Simulation summary

- GaInB₂N₄ (Amm2): MACE-MPA-0 (machine-learned potential) lowest zone-center optical phonon frequency (negative if imaginary) 117.5 cm-1